First-principles data

- Nb6C3N [R3], neutral Nb vacancy (site 1 of 2), 40-atom cell, from the pure elements: vdW-DF-cx (remark: doubtful: it includes the strain energy of another functional's geometry) formation enthalpy 4.70 eV
- Hf₂Ge(100) surface [I4/mcm, no. 140], 9.8-Å-thick slab: SevenNet-l3i5 (machine-learned potential) surface formation energy 2.07 J/m²
- Y₁₀Ga₃As₃ [P-62m, no. 189]: GGA-PBEsol DOS near EF (about ±0.4 eV) 0.782 states/eV per atom
- Pd₆CuZn₂ [Fmmm, no. 69]: HSE (remark: doubtful: it includes the strain energy of another functional's geometry) formation energy from the elements -0.46 eV/atom